Al-substituted m-phase ZrO<sub>2</sub> (P21/c) with an Al cation fraction of 12.5% and a compensating O-vacancy fraction of 3.12%, cell and ions relaxed to zero stress, single Zr<sub>28</sub>Al<sub>4</sub>O<sub>62</sub> SQS cell by r²SCAN+rVV10 → mean BEC of Al 3.42 e, mean BEC of Zr 5.18 e, mean BEC of O -2.56 e
NH2 adsorbed on Si-terminated tetragonal MoSi2(112) by RPBE//rev-vdW-DF2 (remark: the same calculation in rev-vdW-DF2 missed its lab check) → formation energy referenced to gas-phase NH<sub>3</sub> and H<sub>2</sub> -0.70 eV
OH/NH-terminated β-Si<sub>3</sub>N<sub>4</sub>(0001) with 6.0 OH nm⁻² and 6.0 NH nm⁻², surface N atom (bonded to 2 Si, and to F of the adsorbate; accepting an H bond from O; 1.4 Å below the adsorbate-free surface's top heavy atom) beside reacted F2 (split into HF (with H from the slab, with no bond to the surface) and F (on N)), surface coverage 0.67 nm⁻² by r²SCAN ΔSCF on r²SCAN+rVV10 geometries (remark: its lab check passed, but had no case like this; the surface is metastable, as it has a lower form; other products may be lower; less sure, as electrons probably drifted into a level that the hole pulls down) → N 1s BE (vs. E<sub>vac</sub> of the adsorbate-free surface, one-point calibration to experiment) 405.28 eV, N 1s binding energy shift relative to the substrate peak 2.45 eV, screening component of the substrate-referenced nitrogen 1s binding-energy shift 0.30 eV
amorphous Al2O3 with 7.2 OH per nm², reaction SiH3(nBu) → SiH2(nBu)* + H* (SiH3(nBu) = butylsilane), 1.11 nm² cell, gas at 10 Pa by transition-state theory on rev-vdW-DF2//r²SCAN+rVV10 (remark: this method missed its lab check on sticking probabilities; includes a surface proton's move; one patch of a glass that a learned potential made; the product can fall back, so it assumes a further step that takes 1 s; the product is barely a minimum; the slab has a lower form; with estimated vibrations) → log10 of the net rate per site in s⁻¹ at 150 °C, ignoring competing reactions -18.8, log10 of the net rate per site in s⁻¹ at 250 °C, ignoring competing reactions -18.2, log10 of the net rate per site in s⁻¹ at 350 °C, ignoring competing reactions -17.8, log10 of the net rate per site in s⁻¹ at 450 °C, ignoring competing reactions -17.5
amorphous gallium zinc oxide with an atomic Ga:Zn ratio of 5:1, O atom (bonded to 1 Ga and 2 Zn; to 1 Ga and 3 Zn without the defect; 3.02 Å from the defect) at an O vacancy holding one H (charge +1; as H on metal; the missing O was bonded to 2 Ga and 2 Zn; nearest metals Ga at 1.9 Å, Zn at 2.0 Å, Zn at 2.3 Å, Ga at 2.4 Å and Ga at 3.2 Å) by DFT (r2SCAN) (remark: not checked against measurements; a learned potential made the glass; without the cell's charged background, about 0.2 eV higher per unit of positive charge; with the core hole its sign may differ) → initial-state contribution to the O 1s binding energy shift from the average over O atoms in the defect-free film -0.42 eV, initial-state chemical shift of the O 1s XPS binding energy from the same atom's defect-free value 0.03 eV
F⁻-induced Si–N bond scission in Si(NH<sub>2</sub>)F<sub>2</sub>-NHSiH<sub>3</sub> (a cluster representing silicon nitride) in water, with 3 extra explicit water molecules and 1 M etchant, via an associative route by ωB97M-V/SMD//B3LYP-D4 (remark: this method missed its lab check) → relative electronic energy of the pre-reactive complex (separated reactants set to zero) -37.6 kJ mol⁻¹, ΔE<sub>elec</sub> of TS1 (Si-O formation) vs. separated reactants -23.7 kJ mol⁻¹, electronic energy of the first intermediate (adduct) relative to the separated reactants -45.1 kJ mol⁻¹, electronic energy of TS2 (2 H transfers) relative to the separated reactants -18.8 kJ mol⁻¹, electronic energy of the adduct intermediate IM2 with respect to the separated reactants -54.4 kJ mol⁻¹, ΔE‡ of TS3 for 2 H transfers, measured from the separated reactants -47.3 kJ mol⁻¹
Si<sub>0.5</sub>Ge<sub>0.5</sub>(100)-(2×1):H (one H bonded to each dimer atom), band of the antisymmetric C-H stretch of CH3 bonded to Si (6 modes per cell) at the reacting site after the step Si-H* + SiMe3(NMe2) → Si-SiMe3* + HNMe2, A<sub>cell</sub> = 1.2 nm² by r²SCAN+rVV10 (remark: one random arrangement of the alloy; the product may have lower forms) → harmonic frequency ω of the band's lowest-frequency mode 3083 cm^-1, position of the band's highest-lying mode in the harmonic approximation 3110 cm^-1, harmonic wavenumber for polarization perpendicular to the surface 3086 cm^-1, harmonic frequency for in-plane polarization 3099 cm^-1
otherwise H-covered Si(001)-2×1, reaction Si2H6(g) → SiH3* + SiH3* (dissociative adsorption; SiH3 goes to the Si atom and SiH3 to the C atom) at the two atoms of one dimer (bare Si and bare C), 2.36 nm² cell by HSE06-D3(BJ)//r²SCAN+rVV10 (remark: r2SCAN+rVV10 missed its lab check on barriers) → forward reaction barrier from the adsorbed state 0.41 eV, ΔE‡ measured from the infinitely separated reactants -0.25 eV, E<sub>a</sub>,rev 2.68 eV, E<sub>a</sub>,overall (largest energy increase from any state to a later one) 0.41 eV
a-InGaZnO (In:Ga:Zn = 1:3:6), Zn atom (neighbours O at 1.90, 1.94, 2.02 and 2.04 Å; nearest metal Ga at 2.88 Å; 4.12 Å from the defect) at interstitial H (charge 0; as H on metal; nearest metals Zn at 1.7 Å, In at 2.3 Å, Zn at 2.5 Å, Ga at 2.6 Å and Ga at 3.2 Å) by DFT (r2SCAN) (remark: a learned potential made the glass; the structure isn't a minimum in HSE06; this form is never the stable one in HSE06) → s-projected atomic spin population (PAW sphere) 0.000 electrons, p spin population ρ<sub>p</sub> inside the atom's PAW sphere 0.006 electrons, atomic d spin population ρ<sub>d</sub> within the PAW radius 0.016 electrons
one Ni atom on suspended single-layer 1H-MoSe<sub>2</sub> with a vacancy cluster of one Mo plus three nearest-neighbour Se atoms, cut from the top face by r²SCAN+rVV10 (remark: not checked against measurements; the top is a crossing of two electronic states; assumes that the spin changes freely; leaving the opening costs more) → through-layer migration barrier for an atom landing on the upper face, relative to its landing site 0.05 eV, bottom-to-top penetration barrier (E<sub>b</sub>) from the as-landed adsorbed state 0.10 eV
PbHgCa (No. 194), after r2SCAN structural relaxation by r²SCAN + SOC → v<sub>F</sub> (Fermi-surface average) 6.82 ×10⁵ m/s
gaseous HfF4(CO)⁻, doublet, anion of: carbonyltetrafluorohafnium by ωB97X-D3(BJ) → shortest center-to-ligand Hf-F distance 1.960 angstrom, center-to-ligand d<sub>max</sub>(Hf–F) 1.980 angstrom, r(Hf-C) 2.250 angstrom, θ<sub>min</sub>(C–Hf–F) 82 °, max. bond angle C-Hf-F 126 °, smallest F–Hf–F valence angle 94 °
an N dangling bond (backed by two Si) near the interface of Si3N4 on Si(001), 0.0 Å into the Si from interface 2, total charge +1, reaction: among the atoms of N-H + H in a bond of the channel, a step that breaks Si-H and Si-H and forms Si-Si and N-H by hybrid DFT (HSE06) (remark: one path at one site in one model; a more direct path may be much lower; this method missed its lab check) → transition-state energy relative to the isolated neutral dangling bond, gas-phase H<sub>2</sub> and a hole at the Si valence-band maximum -1.59 eV
gas-phase proton-transfer reaction Rh(CH<sub>2</sub>CHCH<sub>2</sub>)(CO)<sub>2</sub> + HI → RhI(CO)<sub>2</sub> + CH<sub>3</sub>CHCH<sub>2</sub> by transition-state theory with Eckart tunneling on ωB97M-V//ωB97X-D3(BJ) (remark: this method missed its lab check on rates) → log10 of the bimolecular rate constant in cm³/(molecule·s) at 100 °C (high-pressure limit) -16.9, log10 of the bimolecular rate constant in cm³/(molecule·s) at 200 °C (high-pressure limit) -16.3, log10 of the bimolecular rate constant in cm³/(molecule·s) at 300 °C (high-pressure limit) -15.9, log10 of the bimolecular rate constant in cm³/(molecule·s) at 400 °C (high-pressure limit) -15.6
gas-phase dissociative electron attachment e⁻ + tBuNHNH2 → NHtBu⁻ + NH2, parent molecule: tert-butylhydrazine by PBE0-D3(BJ)//ωB97X-D3(BJ) (remark: not checked against measurements) → thermodynamic energy threshold E<sub>thr</sub> at 0 K 2.02 eV
amorphous In-Ga-Zn oxide (In:Ga:Zn = 1:1:4), O atom (bonded to 1 Ga and 3 Zn; 2.86 Å from the defect) at an O vacancy (charge +2; the missing O was bonded to 1 In and 3 Zn; nearest metals Zn at 1.9 Å, Zn at 2.1 Å, In at 2.2 Å, Zn at 2.5 Å and Zn at 3.6 Å) by LAK on r²SCAN geometries (remark: such values missed their lab check; a learned potential made the glass; the sign means little, as η is near 1) → nuclear quadrupole coupling constant C_Q of ¹⁷O 2.89 MHz
adlayer of IrCp on Al/Ir-terminated IrAl(110), lateral cell area: 1.79 nm² by rev-vdW-DF2 → Φ at 5.6 adsorbates per nm² 4.11 eV, q<sub>Bader</sub> per adsorbate (average, 5.6 nm⁻²) -0.41 e
tungsten carbide (No. 187), freestanding [0001]-oriented nanowire, 1.06 nm in diameter,, wire stoichiometry W<sub>12</sub>C<sub>12</sub>, 24 atoms in the 1D unit cell by PBEsol on rescaled r²SCAN geometries (remark: functionals differ widely on its moments) → maximum atomic magnetic moment 0.00 Bohr magnetons
oxygen-vacancy–chlorine complex near the interface of an amorphous HfO<sub>2</sub> film on amorphous InGaZn<sub>4</sub>O<sub>7</sub>, at a depth of 0.6 Å in amorphous InGaZn<sub>4</sub>O<sub>7</sub> from interface 1 by HISS (remark: one site in one model; not checked against measurements) → energy required to remove the Cl atom to a free neutral atom at fixed defect charge +1 4.09 eV
SiH3(NMe2) adsorbed on Si(100)-(2×1), with one F on each dimer atom, coverage 0.85 per nm², reacted: split into SiC2H8NF (with F from the surface, unbound) and H (on Si), 1 Si-H bond opened by HSE06-D3//r²SCAN+rVV10 (remark: not checked against measurements; other products may be lower) → reactive chemisorption energy, gas-phase reference (negative = exothermic) -1.22 eV
amorphous indium zinc oxide with an atomic In:Zn ratio of 1:3, O atom (bonded to 1 In and 3 Zn; 4.00 Å from the defect) at an O vacancy (charge 0; the missing O was bonded to 2 In and 1 Zn; nearest metals Zn at 1.6 Å, In at 1.9 Å, In at 2.3 Å, Zn at 2.7 Å and Zn at 3.1 Å) by HSE06 on r²SCAN geometries (remark: such values missed their lab check; a learned potential made the glass; it may ionize in a larger cell) → nuclear quadrupole coupling constant C_Q of ¹⁷O 3.20 MHz
O(2×1)/Mo(110) with threefold-hollow adsorption at θ_O = 0.5, F atom (bonded to C; one of 3 alike) of intact adsorbed CF3COOH, surface coverage 0.89 nm⁻² by r²SCAN ΔSCF on r²SCAN+rVV10 geometries (remark: its lab check passed, but had no case like this; at best metastable, as a reacted form is lower) → F 1s XPS peak position on a Fermi-referenced binding-energy scale calibrated with one measured line 688.27 eV
Al<sub>0.75</sub>Sc<sub>0.25</sub>N (wurtzite), B content 2.08% of cation sites, 0 GPa, Al<sub>35</sub>Sc<sub>12</sub>BN<sub>48</sub> quasirandom supercell, single configuration, one polar domain by r²SCAN+rVV10 (remark: this method missed its lab check) → piezoelectric strain coefficient d<sub>33</sub> 15.1 pm/V, piezoelectric strain coefficient d<sub>31</sub> -5.6 pm/V, piezoelectric strain coefficient d<sub>15</sub> -2.1 pm/V, effective thin-film piezoelectric constant d33,f, clamped in plane, along c 9.20 pm/V
Sb-doped SiGe (F-43m, 7.3×10²⁰ cm⁻³, 3.12% of Si sites substituted), non-SOC calculation, ordered alloy host at its undoped r2SCAN lattice constants, periodic neutral impurity array by TASK on r²SCAN geometries (remark: not checked against measurements) → valence-band shift ΔE<sub>v</sub> relative to the undoped crystal, aligned at the host cores -0.044 eV, valence-band-edge spectral weight after doping 99 %, Sb-projected weight of the valence-band edge 2.7 %, conduction-band shift ΔE<sub>c</sub> relative to the undoped crystal, aligned at the host cores -0.075 eV, fraction of spectral weight preserved at the conduction band edge 98 %, Sb character of the CBM 4.5 %